Calculated properties

HSE06 run on CsHSO4·H2O (P1) finished: calculated lowest direct bandgap = 7.26 eV
r²SCAN+U run on rhombohedral CaNiO2 (R-3m) finished: highest magnetic moment on any atom = 1.70 Bohr magnetons, volume magnetization μ_0M = 0.00 T, energy by which FM order is favored over the best competing order = -1 meV per magnetic atom
diffusion Monte Carlo on cohesion (with LDA's fixed nodes) run on cubic Rb2LiScBr6 (Fm-3m) finished: DMC cohesive energy = 3.62 eV/atom
r²SCAN+U run on La2Ti3O9 (P4/mmm) finished: magnetic moment = 0.00 μB/atom
r²SCAN+U run on monoclinic CoThI4Br2 (C2/m) finished: highest magnetic moment on any atom = 2.60 Bohr magnetons, volume magnetization μ_0M = 0.00 T, energy by which FM order is favored over the best competing order = -2 meV per magnetic atom
r²SCAN+rVV10 run on orthorhombic EuPO2N (Cmc21) finished: highest magnetic moment on any atom = 6.78 Bohr magnetons, volume magnetization μ_0M = 1.21 T, energy by which FM order is favored over the best competing order = 3 meV per magnetic atom
r2SCAN run on tetragonal Cs2AgF6 (I4/mmm) finished: density = 4.36 g/cm^3, atomization energy per atom = 3.09 eV/atom
r²SCAN+U run on trigonal MnF3 (P3121) finished: density = 3.25 g/cm^3, signed distance to the hull of all other phases (positive above) = 20 meV atom⁻¹ [experiment: MnF3 (triclinic, distorted rhombohedral, P-1): density = 3.66 g/cm³ (powder, X-ray diffraction)]
r²SCAN+U run on rhombohedral KFe2SbO5 (R3) (remark: the magnetic order is undecided) finished: magnetic moment = 0.56 μB/atom
HSE06 run on CsLu2F7 (Cmmm) finished: calculated lowest direct bandgap = 8.73 eV, density = 5.95 g/cm^3
HSE06 run on Cu3TaTe2Se2 (Cmm2) finished: calculated VBM–CBM gap = 1.83 eV
r2SCAN run on orthorhombic KAsS2 (P212121) finished: enthalpy of formation = -0.74 eV/atom
HSEsol run on orthorhombic Cs2Ba3GeCl4 (Immm) finished: magnetic moment = 0.00 μB/atom
DD-r²SCANH run on rock-salt LiCl (Fm-3m) finished: smallest vertical gap relative to the band gap E_g, both from DD-r2SCANH = 0.00 eV
r2SCAN run on hexagonal EuCdSn (P63mc) finished: incompressibility = 46 GPa
r2SCAN run on CoCr4VS8 (P2/m) finished: enthalpy of formation = -1.02 eV/atom
r²SCAN+U run on triclinic K2Mn(SO4)2·2H2O (P-1) finished: magnetic moment = 0.00 μB/atom
r²SCAN+U run on MgCrVO4 (P4122), element: Li finished: avg. E_bind of interstitial Li = 1.33 eV/atom, V_avg for Li intercalation = 1.33 V, volume expansion upon Li insertion = -0.4 %, inserted Li per f.u. = 1, E_hull of the Li-filled phase (that phase excluded from the hull) = 20 meV atom⁻¹
r²SCAN+rVV10 run on orthorhombic MnFeRhCl6 (Pnn2) finished: enthalpy of formation = -1.13 eV/atom
HSE06 run on Lu11Ag9F42 (P-6) finished: enthalpy of formation = -3.31 eV/atom
r2SCAN run on Re4CoIr (Amm2) finished: magnetic moment = 0.00 μB/atom
r²SCAN+rVV10 run on orthorhombic TlHgBr3 (Pnma) finished: density = 6.77 g/cm^3, signed distance to the hull of all other phases (positive above) = 26 meV atom⁻¹, atomization energy per atom = 2.21 eV/atom
r2SCAN run on CsHfF5 (C2/m) finished: shear modulus μ = 16 GPa, Young's modulus of elasticity = 39 GPa
r2SCAN run on cubic NaBaCrH6 (F-43m) finished: highest magnetic moment on any atom = 2.08 Bohr magnetons, volume magnetization μ_0M = 0.00 T, energy by which FM order is favored over the best competing order = -1 meV per magnetic atom
r²SCAN+D4 run on monoclinic C2O2N2S2 (C2/c) finished: volume = 13.7 Å3/atom
DD-r²SCANH with spin-orbit coupling run on NaCuS (Pnma) finished: smallest vertical gap relative to the band gap E_g, both from DD-r2SCANH = 0.08 eV
r²SCAN+rVV10 run on Tl2Al4Te9 (P4/m) finished: enthalpy of formation = -0.45 eV/atom
r2SCAN run on Zr2SbP (P63/mmc) finished: magnetic moment = 0.00 μB/atom
PBEsol+DMFT at 600 K, paramagnetic run on rhombohedral Ca2FeTaO6 (R3), double counting: following, kelvin: 600 finished: PM-state E_gap (DMFT) = 3.6 eV, largest long-time local moment (z component, paramagnetic DMFT) = 4.7 Bohr magnetons, highest DMFT-calculated instantaneous local moment along the quantization axis = 4.72 Bohr magnetons
r²SCAN+U+rVV10 run on orthorhombic K2MnVCl6 (Pmc21) finished: density = 2.65 g/cm^3, signed distance to the hull of all other phases (positive above) = 17 meV atom⁻¹
HSE06 run on Na2Li3B5O10 (P21/c) finished: calculated lowest direct bandgap = 6.91 eV, density = 2.34 g/cm^3
r2SCAN run on cubic Mn4N3 (Pm-3m) finished: enthalpy of formation = -0.53 eV/atom